Computed values

Q: What does SCAN give for MnS [P63/mmc] (-0.8% uniaxial strain along [11-20])?
A: The calculated band gap is 0.70 eV.